Calculated properties

PbHg2UO6 [R-3] by DFT (r2SCAN) → c-axis electron effective mass 26 m₀
AgTe3I [Pmna] by hybrid DFT (HSE06) → theoretical E_gap 1.55 eV
LiMgAsO4 [Cmcm] by r²SCAN shifted to the HSE06 gap → RI at 589 nm (along a) 1.70, refractive index n along [010] at λ = 589 nm 1.73, c-axis refractive index at 589 nm 1.72
Zr4Ir2In5 [P2/m] by DFT (r2SCAN) → mean Bader basin volume V_Bader of Zr 15.4 Å3, mean Bader basin volume V_Bader of Ir 23.2 Å3, mean Bader basin volume V_Bader of In 25.3 Å3
Hf2Mn3Al [P63/mmc] by DFT (r2SCAN) → g(E_F) 0.65 per eV per atom
CeMgSn2 [I-42m] by DFT (r2SCAN) → magnetization 0.11 T, spin polarization at E_F 41 %
Li2CeAcTe4 [P2/m] by r²SCAN+rVV10 → electron effective mass 6.50 m₀
La8ScIn2 [Immm] by DFT (r2SCAN) → theoretical E_gap 0.00 eV
ordered PdIn0.25Al0.75 [R3] by DFT (r2SCAN) → 3p orbital population per Al atom (occupied states) 2.1, occupied Al 3p band centre relative to E_F -3.77 eV
Sc3SnO [P4/mbm], 119Sn Mössbauer spectrum by DFT (r2SCAN) → Sn Mössbauer isomer shift with respect to CaSnO3 or SnO2 1.60 mm/s, quadrupolar splitting for Sn -0.83 mm/s, tin electric field gradient (V_zz) 9.35 ×10²¹ V/m², η of the EFG at Sn 0.68
Au7Ga3 [P63mc] by DFT (r2SCAN) → minimum gold–gallium bond distance d_min 2.62 angstrom
AgBiBr4 [P2/m] by r²SCAN+rVV10 → electron effective mass 0.53 m₀
KTlReF6 [P-31c] by r²SCAN + SOC → MAE/V 8.32 MJ/m³, magnetocrystalline anisotropy energy 8.8 meV per magnetic atom, μ₀H_K 100 T, magnetic hardness parameter √(K/(μ₀M_s²)) 15.67, theoretical maximum energy product 8 kJ/m³, spin magnetisation 0.21 T
PdCuZn2 [Fm-3m] by DFT (r2SCAN) → absorption cross section per unit volume of a small sphere in water from 400 to 700 nm 41 μm²/μm³, absorption cross section per unit volume of a small sphere in water from 700 to 1350 nm 0.53 μm²/μm³
Ti3NiO [Cmcm] by DFT (r2SCAN) → nickel electric field gradient (V_zz) -4.62 ×10²¹ V/m², η of the EFG at Ni 0.70, absolute value of the nuclear quadrupole coupling constant of nickel 18.1 MHz, highest Ni NQR frequency 9.76 MHz, oxygen electric field gradient (V_zz) -0.99 ×10²¹ V/m², η of the EFG at O 0.73
Ti2CoZn2 [I4/mmm] by DFT (r2SCAN) → elastic tensor component C11 180 GPa, elastic tensor component C12 67.0 GPa, elastic tensor component C13 103 GPa, elastic tensor component C33 171 GPa, elastic tensor component C44 90.9 GPa, elastic tensor component C66 71.1 GPa
Fe2SnSb2 [C2/c] by DFT (r2SCAN) → largest local spin moment inside an integration sphere 2.50 μB, min E(other magnetic orders) − min E(altermagnetic orders) -122 meV per magnetic atom
CaCoBN [P4/nmm] by DFT (r2SCAN) → formation enthalpy -0.83 eV/atom
Pt2PdGe [C2/m] by DFT (r2SCAN) → elastic tensor component C11 239 GPa, elastic tensor component C12 145 GPa, elastic tensor component C13 178 GPa, elastic tensor component C22 217 GPa, elastic tensor component C23 180 GPa, elastic tensor component C33 271 GPa
Zr3WMn8 [P1] by DFT (r2SCAN) → tungsten electric field gradient (V_zz) 7.21 ×10²¹ V/m², η of the EFG at W 0.19
SrCuSb [I41md] by r²SCAN+rVV10 → interband threshold energy E_ib 1.04 eV, solar absorptance at zero transmittance 59 %, VLT (10 nm film) 29 %, hyperbolic bandwidth 0.00 eV, ⟨ε_2^inter⟩ (800–2500 nm) 2.2
LaNi3Pt2 [Cmmm] by DFT (r2SCAN) → K_0 168 GPa
Na2Cd2TeO6 [C2/m] by DFT (r2SCAN) → elastic shear modulus 32.9 GPa, Young's modulus of elasticity 85.0 GPa, Poisson ratio (ν) 0.29, ρ 5.46 g/cm³, bulk modulus under hydrostatic loading 56.5 GPa, Ranganathan–Ostoja-Starzewski anisotropy index 3.3
Sc5RuIn4 [P4/mmm] by DFT (r2SCAN) → absorption cross section per unit volume of a small sphere in water from 400 to 700 nm 15 μm²/μm³, absorption cross section per unit volume of a small sphere in water from 700 to 1350 nm 5.9 μm²/μm³
BaTaH7 [P21] by r²SCAN shifted to the HSE06 gap → long-wavelength refractive index 2.25, high-frequency relative permittivity 5.04, RI at 589 nm 2.43, long-wavelength Δn 0.340, birefringence Δn at 589 nm 0.572, direct absorption onset at α = 1 μm⁻¹ 2.57 eV
Rb2LaYSe4 [P2/m] by r²SCAN+rVV10 → theoretical smallest direct band-gap energy E_g,dir 2.40 eV
HfNb3Sn2C2 [P3m1] by DFT (r2SCAN) → volume per atom 16.2 Å³/atom
Ca3Pt2Au [P4/mmm] by DFT (r2SCAN) → plasma energy ħω_p 5.25 eV, v_F,rms 8.50 ×10⁵ m/s, ρ_0 × λ 17.2 ×10⁻¹⁶ Ω m², lowest free-carrier plasma energy 4.92 eV, largest principal value of ω_p 5.42 eV, ρ × λ (best axis) 15.8 ×10⁻¹⁶ Ω m²
Ir2Al9 [P21/c] by DFT (r2SCAN) → Ir-5d N(E_F) per eV per Ir atom 0.15, Al-3p N(E_F) per eV per Al atom 0.16
LiMg(SO4)F [P-1] by DFT (r2SCAN) → density of states effective mass for electrons 0.56 m₀, effective DOS N_c (T = 300 K) 1.1e+19 per cm³, splitting between the lowest and second-lowest conduction bands 2.17 eV, valence-band hole effective mass 9.7 m₀, density-of-states mass m_d* for holes 15 m₀, N_v at 300 K 1.5e+21 per cm³
Ni3PoO6 [R3] by r²SCAN+U → onset of opposite-spin states below the top of the valence band 0.16 eV, energy of the other spin channel's band edge above the conduction band minimum 0.07 eV
ThCr2Si2-type SrPd2Sb2 by DFT (r2SCAN) → plasma energy ħω_p 5.16 eV, v_F,rms 8.28 ×10⁵ m/s, ρ_0 × λ 15.5 ×10⁻¹⁶ Ω m², lowest free-carrier plasma energy 4.61 eV, largest principal value of ω_p 6.12 eV, ρ × λ (best axis) 11.9 ×10⁻¹⁶ Ω m²